| formula | symmetry | system | method | result |
|---|---|---|---|---|
| delta-Al3Ni2 | No. 164 | +1.6% [0001] uniaxial strain | PW91 | N(E) within ~0.2 eV of EF 0.267 states/eV per atom |
| Fe3PtNi2 intermetallic | No. 123 | - | LDA (VWN) | N(E) within ~0.2 eV of EF 0.739 states/eV per atom; spin polarization around the Fermi energy -51.25 %; maximum site-projected spin moment 2.673 μB |
| Pt4GeSi3 | Pm | +1.6% uniaxial strain along [010], other dimensions held | DFT (PBE) | N(E) within ~0.2 eV of EF 0.251 states/eV per atom; strain energy per atom 2.671 meV per atom; uniaxial stress (tension positive) 3.427 GPa |
| PdNi3Si2 | P-3m1 | - | r2SCAN meta-GGA | N(E) within ~0.2 eV of EF 0.525 states/eV per atom |